Simulation summary

## tetragonal IrCoAl2 (space group P4/mmm, no. 123), +1% biaxial strain parallel to (001)
MS1 results
net moment: 0.10 μB per atom

## orthorhombic Fe3Ir13 (space group Amm2, no. 38)
HSE06 results
net moment: 0.72 μB per atom

## CrAsS4, two-dimensional (2D) nanosheet
HSE06 results
net moment: 0.39 μB per atom

## tetragonal La2Ni3MnGa4 (space group P-4m2, no. 115)
HSE06 results
net moment: 0.40 μB per atom